## HfZrN2 [P-6m2], P-6m2 order with 50% unlike pairs
DFT (PBE) results
average volume per atom: 11.9 A^3/atom